Calculations on RuCl4 adsorbed on Ru(0001) precovered with 5.9 CH3 per nm² (1.02 nm² cell) with rev-vdW-DF2 yield a d<sub>min</sub>(Ru_ads-Ru_surf) of 2.50 Å, a shortest Cl-Ru distance (adsorbate Cl, surface Ru) of 2.38 Å and a longest Ru-Cl bond length in the adsorbate of 2.65 Å. Calculations on a Hf atom (bonded to 5 O at 1.95 to 2.20 Å and 1 H at 2.02 Å; bonded to the added H; 0.8 Å into the amorphous HfO2 from the interface) at an O vacancy with added H (charge +1; 1.2 Å into the amorphous HfO2 from the interface) in a stack of amorphous HfO<sub>2</sub>/amorphous SiO<sub>2</sub> heterostructure with r²SCAN ΔSCF on HSE06 geometries (remark: atoms' shifts narrowly missed their lab check; one small model of the interface; the frozen core made Hf's shifts 21% too large in test molecules) yield an E<sub>B</sub>(Hf 4f, with defect) − E<sub>B</sub>(Hf 4f, same atom without defect) of 0.33 eV.